{"compound": "rhombohedral yttrium oxyfluoride", "space_group": "R-3m", "system": "Ga substitutional on Y (Ga_Y)", "method": "r2SCAN with HSE06 band edges", "remark": "a further charge may be stable", "maximum stable charge state [e]": 0.00, "lowest stable defect charge state [e]": -2}
{"compound": "hawleyite (cadmium sulfide)", "system": "Sb substitutional on S (Sb_S)", "method": "r2SCAN with HSE06 band edges", "remark": "a further charge may be stable; a charge may not be stable; this method missed its lab check", "maximum stable charge state [e]": 5}